First-principles data

Within r²SCAN, tetragonal LaPdGe2Si [I4mm, No. 107] (+2% equibiaxial strain in (100), other strain components zero) is found to have a lowest ω_opt(Γ) (< 0 if imaginary) of 81.39 cm⁻¹.
Within PET-OMAD-S (machine-learned potential), hexagonal TaGe2 [P6_222, No. 180] (at a pressure of 5 GPa) is found to have a lowest ω_opt(Γ) (< 0 if imaginary) of 101.2 cm⁻¹.
B19 WIr [Pmma, No. 51] ((010) plane strained biaxially by -2.25%) was studied in HSE12+SOC, where its lowest ω_opt(Γ) (< 0 if imaginary) equals 85.36 cm⁻¹.
Within GGA-PBEsol, orthorhombic Cu2ZnSiSe2Te2 [Fmm2, No. 42] (ε = +2% along [001], all other strain components zero) (remark: doubtful: differences from other cells or methods may come from unequal k-meshes, smearings or other settings) is found to have a lowest ω_opt(Γ) (< 0 if imaginary) of 55.98 cm⁻¹.